According to DFT-PBEsol, CaPb3 intermetallic (space group Pm-3m, #221) (at the lattice parameters of LaPb3) has a mean nearest-neighbor separation of 3.451 Å and a mean distance between the calcium site and the 12 closest atoms of 3.451 Å. At the DFT-PBEsol level, Cu2AuAl intermetallic (space group Fm-3m, #225) (pressure: 7.5 GPa) shows a lowest optical-branch frequency at the BZ center (negative for an imaginary mode) of 173.9 cm-1.